Computed values

crystal & space group & theory & mean distance to the nearest neighbour [Å] & lattice constant a [Å] & lattice constant b [Å] & lattice constant c [Å] & mean distance from the Ni site to its 8 nearest neighbours [Å] \\
\hline
MnNi3 & Pmmm & DFT-PBE & 2.489 & 2.585 & 3.490 & 5.086 & 2.504 \\